Calculated properties

Na2InAlSe4 in I-42m
functional: r²SCAN
volume: 24.3 Å³ per atom